Formula & System & Theory & Remark & Quadrupole coupling C_Q of ⁶⁷Zn [MHz] & Field-gradient asymmetry η \\
\hline
a-InGaZnO4 (cooling rate 3 K/ps) & Zn atom (bonded to 4 O; 3.85 Å from the defect) at an O vacancy holding one H (charge +1; as H on metal; the missing O was bonded to 1 In, 1 Ga and 2 Zn; nearest metals Zn at 1.8 Å, In at 2.2 Å, Zn at 2.3 Å, Zn at 3.0 Å and Ga at 3.1 Å) & r2SCAN meta-GGA & such values missed their lab check; a learned potential made the glass & -12.7 & 0.49 \\